{"formula": "orthorhombic IrNi₄La", "sg": "Cmmm", "xc": "DFT (r2SCAN)", "unscreened plasma energy of free electrons [eV]": 3.82, "least unscreened plasma energy over polarisations [eV]": 3.21, "plasmonic quality −ε1/ε2 at 633 nm": 0.26, "sunlight absorbed by an opaque piece [%]": 36, "daylight through a 10 nm film [%]": 19, "width of hyperbolic range [eV]": 0.00}
{"formula": "tetragonal IrCoMn₂", "sg": "I-4m2", "xc": "DFT (r2SCAN)", "unscreened plasma energy of free electrons [eV]": 4.21, "least unscreened plasma energy over polarisations [eV]": 4.11, "lowest plasmon [eV]": 22.07, "sunlight absorbed by an opaque piece [%]": 40, "daylight through a 10 nm film [%]": 17, "width of hyperbolic range [eV]": 0.00}
{"formula": "orthorhombic Al₄Au₃Ca₂Si₂", "sg": "Cmmm", "xc": "DFT (r2SCAN)", "unscreened plasma energy of free electrons [eV]": 5.22, "least unscreened plasma energy over polarisations [eV]": 3.66, "lowest plasmon [eV]": 14.26, "plasmonic quality −ε1/ε2 at 633 nm": 0.39, "sunlight absorbed by an opaque piece [%]": 41, "daylight through a 10 nm film [%]": 46}
{"formula": "tetragonal AuNiYSi₂", "sg": "I-4m2", "xc": "DFT (r2SCAN)", "unscreened plasma energy of free electrons [eV]": 5.06, "least unscreened plasma energy over polarisations [eV]": 4.57, "lowest plasmon [eV]": 16.04, "sunlight absorbed by an opaque piece [%]": 46, "daylight through a 10 nm film [%]": 34, "width of hyperbolic range [eV]": 0.00}
{"formula": "tetragonal NiMgLa₂Ca", "sg": "P4/mmm", "xc": "DFT (r2SCAN)", "unscreened plasma energy of free electrons [eV]": 3.31, "least unscreened plasma energy over polarisations [eV]": 2.89, "lowest plasmon [eV]": 10.39, "plasmonic quality −ε1/ε2 at 633 nm": 0.23, "sunlight absorbed by an opaque piece [%]": 41, "daylight through a 10 nm film [%]": 30}
{"formula": "hexagonal Nb₆InTe₃Se₅", "sg": "P-6", "xc": "DFT (r2SCAN)", "unscreened plasma energy of free electrons [eV]": 1.93, "least unscreened plasma energy over polarisations [eV]": 0.64, "lowest plasmon [eV]": 0.67, "interband onset [eV]": 0.64, "width of clear window above plasmon [eV]": 0.00, "sunlight absorbed by an opaque piece [%]": 56}
{"formula": "tetragonal AgIrY₂", "sg": "P4/mmm", "xc": "DFT (r2SCAN)", "unscreened plasma energy of free electrons [eV]": 5.62, "least unscreened plasma energy over polarisations [eV]": 5.49, "lowest plasmon [eV]": 11.87, "plasmonic quality −ε1/ε2 at 633 nm": 0.37, "sunlight absorbed by an opaque piece [%]": 40, "daylight through a 10 nm film [%]": 46}
{"formula": "Sc2RhIrGa4", "sg": "Amm2", "xc": "DFT (r2SCAN)", "unscreened plasma energy of free electrons [eV]": 4.78, "least unscreened plasma energy over polarisations [eV]": 4.36, "lowest plasmon [eV]": 16.06, "plasmonic quality −ε1/ε2 at 633 nm": 0.24, "sunlight absorbed by an opaque piece [%]": 42, "daylight through a 10 nm film [%]": 33}
{"formula": "tetragonal Bi₂VTi₄", "sg": "I4/mcm", "xc": "DFT (r2SCAN)", "unscreened plasma energy of free electrons [eV]": 2.14, "least unscreened plasma energy over polarisations [eV]": 1.69, "lowest plasmon [eV]": 16.50, "sunlight absorbed by an opaque piece [%]": 45, "daylight through a 10 nm film [%]": 19, "width of hyperbolic range [eV]": 0.00}
{"formula": "orthorhombic Zn₄YCa", "sg": "Immm", "xc": "DFT (r2SCAN)", "unscreened plasma energy of free electrons [eV]": 4.74, "least unscreened plasma energy over polarisations [eV]": 4.30, "lowest plasmon [eV]": 12.44, "plasmonic quality −ε1/ε2 at 633 nm": 1.2, "sunlight absorbed by an opaque piece [%]": 29, "daylight through a 10 nm film [%]": 43}
{"formula": "tetragonal Ag₂Cs₂Cl₅", "sg": "P4/mmm", "xc": "r²SCAN+rVV10", "unscreened plasma energy of free electrons [eV]": 2.31, "least unscreened plasma energy over polarisations [eV]": 0.12, "lowest plasmon [eV]": 1.50, "interband onset [eV]": 0.38, "width of clear window above plasmon [eV]": 0.18, "sunlight absorbed by an opaque piece [%]": 76}
{"formula": "tetragonal Al₂Cu₂Ba", "sg": "I4/mmm", "xc": "DFT (r2SCAN)", "unscreened plasma energy of free electrons [eV]": 5.18, "least unscreened plasma energy over polarisations [eV]": 3.67, "lowest plasmon [eV]": 11.06, "plasmonic quality −ε1/ε2 at 633 nm": 0.34, "sunlight absorbed by an opaque piece [%]": 36, "daylight through a 10 nm film [%]": 26}
{"formula": "tetragonal Rh₂KAs₂", "sg": "I4/mmm", "xc": "DFT (r2SCAN)", "unscreened plasma energy of free electrons [eV]": 3.39, "least unscreened plasma energy over polarisations [eV]": 1.46, "lowest plasmon [eV]": 11.67, "sunlight absorbed by an opaque piece [%]": 60, "daylight through a 10 nm film [%]": 32, "width of hyperbolic range [eV]": 0.05}
{"formula": "hexagonal GaZnRh₃Ca", "sg": "P-6m2", "xc": "DFT (r2SCAN)", "unscreened plasma energy of free electrons [eV]": 4.44, "least unscreened plasma energy over polarisations [eV]": 3.46, "lowest plasmon [eV]": 11.23, "plasmonic quality −ε1/ε2 at 633 nm": 0.91, "sunlight absorbed by an opaque piece [%]": 33, "daylight through a 10 nm film [%]": 32}
{"formula": "Ba2AgBiO6", "sg": "Fm-3m", "xc": "DFT (r2SCAN)", "unscreened plasma energy of free electrons [eV]": 3.07, "lowest plasmon [eV]": 3.54, "width of clear window above plasmon [eV]": 0.00, "plasmonic quality −ε1/ε2 at 633 nm": 0.09, "sunlight absorbed by an opaque piece [%]": 54, "daylight through a 10 nm film [%]": 55}
{"formula": "monoclinic GaZn₈Ag₂", "sg": "C2/m", "xc": "DFT (r2SCAN)", "unscreened plasma energy of free electrons [eV]": 8.59, "least unscreened plasma energy over polarisations [eV]": 7.22, "lowest plasmon [eV]": 11.39, "plasmonic quality −ε1/ε2 at 633 nm": 1.7, "sunlight absorbed by an opaque piece [%]": 15, "daylight through a 10 nm film [%]": 17}